Computed values

Formula & Space group & System & Functional & r2SCAN superconducting transition temperature at a doping of 0.1 holes per atom [K] & Superconducting Tc from an anisotropic r2SCAN calculation at a hole concentration of 0.1 per atom [K] & λ (r2SCAN, 0.1 holes/atom) & r2SCAN ωln for hole doping of 0.1 per atom [meV] \\
\hline
antifluorite Li2Te & No. 225 & carriers: holes, per-atom: 0.1 & DFT (r2SCAN) & 0.3 & 0.4 & 0.39 & 13.2 \\
wurtzite-derived BeSiN2 & - & carriers: holes, per-atom: 0.1 & DFT (r2SCAN) & 12.7 & 13.2 & 0.60 & 51.2 \\